When hexagonal Hf3Ru3As2P (space group P-6) (-3% biaxial strain in the (11-20) plane) is calculated with PET-MAD-S 1.6 (machine-learned potential), the cell volume per atom is 15.2 Å³/atom. When orthorhombic Cu2MnSnO4 (space group Pmn21) is calculated with PBE+U, the cell volume per atom is 13.6 Å³/atom.